DFT results

harmonic transition-state theory on RPBE//rev-vdW-DF2 predicts that the reaction W((CH3)3CN)2* → W(CH3C(CH2)(CH3)N)((CH3)3CN)* + H* on W(110) has a decadic logarithm of the forward rate coefficient in s⁻¹ at 200 °C of -2.4, a decadic logarithm of the forward rate coefficient in s⁻¹ at 300 °C of 0.0 and a decadic logarithm of the forward rate coefficient in s⁻¹ at 400 °C of 1.7.
harmonic transition-state theory on r2SCAN+rVV10//rev-vdW-DF2 predicts that CCHCCHO* + O* → CCHCCO* + OH* on Ru(10-11) (remark: the same calculation in rev-vdW-DF2 missed its lab check on barriers) has a log₁₀(k_1/s⁻¹), forward step, per site with θ = 1 for each adsorbed reactant, T = 200 °C of -5.2, a log₁₀(k_1/s⁻¹), forward step, per site with θ = 1 for each adsorbed reactant, T = 300 °C of -2.0, a log₁₀(k_1/s⁻¹), forward step, per site with θ = 1 for each adsorbed reactant, T = 400 °C of 0.2 and a log10 of the reverse rate constant in s⁻¹ at 300 °C, per site at unit coverages of 1.2.
harmonic transition-state theory on r2SCAN+rVV10//rev-vdW-DF2 gives the reaction Sc(cyclo[C(CH2)CHCHCHCH])(MeCp)2* → Sc(MeCp)2* + cyclo[C(CH2)CHCHCHCH]* on Al/Sc-terminated Al3Sc(111) (remark: the same calculation in rev-vdW-DF2 missed its lab check on barriers; a bond is so stretched that an adsorbate may be little more than its pieces; the path may rise further; the path may not begin at the reactant's pose; only an estimate, as no saddle converged) a decadic logarithm of the forward rate coefficient in s⁻¹ at 200 °C of 8.5, a decadic logarithm of the forward rate coefficient in s⁻¹ at 300 °C of 9.3 and a decadic logarithm of the forward rate coefficient in s⁻¹ at 400 °C of 9.9.
harmonic transition-state theory on rev-vdW-DF2 predicts that C6* chain scission to CCCCC* and C* over Si-terminated CoSi2(111) (chain-C6: a chain of bare carbon atoms) (remark: this method missed its lab check on barriers; the surface itself rearranges) has a decadic logarithm of the forward rate coefficient in s⁻¹ at 200 °C of -0.1, a decadic logarithm of the forward rate coefficient in s⁻¹ at 300 °C of 2.2 and a decadic logarithm of the forward rate coefficient in s⁻¹ at 400 °C of 3.9.
harmonic transition-state theory on rev-vdW-DF2 predicts that the reaction MoBr3* → MoBr2* + Br* on Si-terminated Mo3Si(110) (remark: this method missed its lab check on barriers) has a decadic logarithm of the forward rate coefficient in s⁻¹ at 200 °C of 10.6, a decadic logarithm of the forward rate coefficient in s⁻¹ at 300 °C of 10.9, a decadic logarithm of the forward rate coefficient in s⁻¹ at 400 °C of 11.1 and a log10 of the reverse rate constant in s⁻¹ at 300 °C, per site at unit coverages of 10.9.
harmonic transition-state theory on rev-vdW-DF2 gives the loss of one O atom from adsorbed MoO2Cl to the Mo(110) surface, leaving MoOCl* and O* (remark: this method missed its lab check on barriers) a decadic logarithm of the forward rate coefficient in s⁻¹ at 200 °C of 9.0, a decadic logarithm of the forward rate coefficient in s⁻¹ at 300 °C of 9.7, a decadic logarithm of the forward rate coefficient in s⁻¹ at 400 °C of 10.2 and a log10 of the reverse rate constant in s⁻¹ at 300 °C, per site at unit coverages of 4.3.
harmonic transition-state theory on rev-vdW-DF2 predicts that the reaction CH2OH* → CH2* + OH* on Ni-terminated δ-Ni2Si(100) (axes b < a < c) (remark: this method missed its lab check on barriers) has a decadic logarithm of the forward rate coefficient in s⁻¹ at 200 °C of 8.2, a decadic logarithm of the forward rate coefficient in s⁻¹ at 300 °C of 9.1, a decadic logarithm of the forward rate coefficient in s⁻¹ at 400 °C of 9.8 and a log10 of the reverse rate constant in s⁻¹ at 300 °C, per site at unit coverages of 2.3.
harmonic transition-state theory on rev-vdW-DF2 gives the conversion of adsorbed Al(CH3)3Cl and adsorbed CoCl into adsorbed Al(CH3)2Cl and adsorbed Co(CH3)Cl on Al/Co-terminated CoAl(110) (remark: this method missed its lab check on barriers; the program warned about an electronic state; the path may rise further; only an estimate, as no saddle converged) a log₁₀(k_1/s⁻¹), forward step, per site with θ = 1 for each adsorbed reactant, T = 200 °C of 4.0, a log₁₀(k_1/s⁻¹), forward step, per site with θ = 1 for each adsorbed reactant, T = 300 °C of 5.4, a log₁₀(k_1/s⁻¹), forward step, per site with θ = 1 for each adsorbed reactant, T = 400 °C of 6.4 and a log10 of the reverse rate constant in s⁻¹ at 300 °C, per site at unit coverages of 1.8.
harmonic transition-state theory on RPBE//rev-vdW-DF2 gives the reaction CHCH(CH)O* → CHCH(C)O* + H* on Ir(211) a decadic logarithm of the forward rate coefficient in s⁻¹ at 200 °C of 7.0, a decadic logarithm of the forward rate coefficient in s⁻¹ at 300 °C of 8.1, a decadic logarithm of the forward rate coefficient in s⁻¹ at 400 °C of 8.9 and a log10 of the reverse rate constant in s⁻¹ at 300 °C, per site at unit coverages of 5.7.
harmonic transition-state theory on optB88-vdW//rev-vdW-DF2 predicts that decomposition of adsorbed CCCC to adsorbed CCC and adsorbed atomic carbon on Si-terminated TaSi2(10-12) (remark: the same calculation in rev-vdW-DF2 missed its lab check on barriers; the surface itself rearranges) has a decadic logarithm of the forward rate coefficient in s⁻¹ at 200 °C of -3.2, a decadic logarithm of the forward rate coefficient in s⁻¹ at 300 °C of -0.3 and a decadic logarithm of the forward rate coefficient in s⁻¹ at 400 °C of 1.8.
harmonic transition-state theory on rev-vdW-DF2 predicts that the reaction Co(CO)2(NO)* → Co(CO)2* + NO* on Co/Si-terminated CoSi(100) (remark: this method missed its lab check on barriers; no saddle was found on the path) has a decadic logarithm of the forward rate coefficient in s⁻¹ at 200 °C of 11.1, a decadic logarithm of the forward rate coefficient in s⁻¹ at 300 °C of 11.7, a decadic logarithm of the forward rate coefficient in s⁻¹ at 400 °C of 12.1 and a log10 of the reverse rate constant in s⁻¹ at 300 °C, per site at unit coverages of 10.8.
harmonic transition-state theory on r2SCAN+rVV10//rev-vdW-DF2 gives the surface dissociation step HfHNCl* + * → HfNCl* + H* on Hf/N-terminated HfN(100) (remark: the same calculation in rev-vdW-DF2 missed its lab check on barriers; the program warned about an electronic state) a decadic logarithm of the forward rate coefficient in s⁻¹ at 200 °C of 2.4, a decadic logarithm of the forward rate coefficient in s⁻¹ at 300 °C of 4.4, a decadic logarithm of the forward rate coefficient in s⁻¹ at 400 °C of 5.8 and a log10 of the reverse rate constant in s⁻¹ at 300 °C, per site at unit coverages of 8.5.
harmonic transition-state theory on RPBE//rev-vdW-DF2 predicts that the transfer of N(CH3)2 from adsorbed Al(N(CH3)2)Br to the Al-terminated γ-TiAl(110) surface to leave adsorbed AlBr has a decadic logarithm of the forward rate coefficient in s⁻¹ at 200 °C of 4.5, a decadic logarithm of the forward rate coefficient in s⁻¹ at 300 °C of 6.0, a decadic logarithm of the forward rate coefficient in s⁻¹ at 400 °C of 7.1 and a log10 of the reverse rate constant in s⁻¹ at 300 °C, per site at unit coverages of 9.3.
harmonic transition-state theory on RPBE//rev-vdW-DF2 gives the reaction HBr* → Br* + H* on Si-terminated C54-TiSi2(111) precovered with 8.8 Br per nm² (1.36 nm² cell) (remark: the surface itself rearranges; an adsorbed state may be short-lived; the layer has a lower arrangement that the search missed; the layer rearranges into a higher form than its reference, and a lower one may exist; the search may have missed a lower arrangement of the layer; may include a further rebuilding of the surface; the layer is metastable) a decadic logarithm of the forward rate coefficient in s⁻¹ at 200 °C of -0.2, a decadic logarithm of the forward rate coefficient in s⁻¹ at 300 °C of 2.0 and a decadic logarithm of the forward rate coefficient in s⁻¹ at 400 °C of 3.6.
harmonic transition-state theory on rev-vdW-DF2 gives the surface dissociation step TiF2* + * → TiF* + F* on Si/Ti-terminated Ti5Si3(0001) (remark: this method missed its lab check on barriers; the program warned about an electronic state) a decadic logarithm of the forward rate coefficient in s⁻¹ at 200 °C of 5.6, a decadic logarithm of the forward rate coefficient in s⁻¹ at 300 °C of 6.9, a decadic logarithm of the forward rate coefficient in s⁻¹ at 400 °C of 7.8 and a log10 of the reverse rate constant in s⁻¹ at 300 °C, per site at unit coverages of 4.3.
harmonic transition-state theory on RPBE//rev-vdW-DF2 predicts that the reaction SiBrI* → SiBr* + I* on Si-terminated tetragonal MoSi2(112) has a decadic logarithm of the forward rate coefficient in s⁻¹ at 200 °C of 11.5, a decadic logarithm of the forward rate coefficient in s⁻¹ at 300 °C of 11.7 and a decadic logarithm of the forward rate coefficient in s⁻¹ at 400 °C of 11.8.